SiO2 on the Si3N4 substrate, interstitial O (charge 0; 2.9 Å into the amorphous Si3N4 from the interface; nearest its centre are O at 0.0 Å, Si at 1.6 Å and Si at 1.6 Å) in a stack
functional: PBEsol on HSE06 geometries
remark: atoms' shifts narrowly missed their lab check; one small model of the interface; atoms move off their sites
defect-induced Si 2p core-level binding energy shift (initial-state approximation, single atom at 1.6 Å from the defect centre, lower-valued of 2 groups there): -0.28 eV
initial-state contribution to the defect-induced Si 2p binding-energy shift ΔE_B of an individual atom 1.6 Å from the defect center (algebraically higher of 2 distinct shifts at that distance): 0.19 eV
defect-induced N 1s core-level binding energy shift (initial-state approximation, single atom at 2.6 Å from the defect centre, lower-valued of 2 groups there): -0.20 eV
initial-state contribution to the defect-induced N 1s binding-energy shift ΔE_B of an individual atom 2.6 Å from the defect center (algebraically higher of 2 distinct shifts at that distance): 1.20 eV
mean defect-induced initial-state ΔE_B(N 1s) over 2 atoms 2.7 Å from the defect's centre (3rd highest of 3 groups there): -0.24 eV
initial-state N 1s core-level shift (CLS) in binding energy due to the defect for a single atom at 2.7 Å from its centre (2nd highest in value of 3 inequivalent sites there): -0.14 eV